W₅Ti [#65]
functional: r²SCAN
L*: 79
a*: 1
b*: 3
chroma in the CIE L*a*b* colour space: 3